| Formula | Symmetry | Functional | Remark | mh* (harmonic average over directions) [m₀] |
|---|---|---|---|---|
| Bi2In4Se9 | P-1 | HSE06+D3(BJ) | doubtful | 0.480 |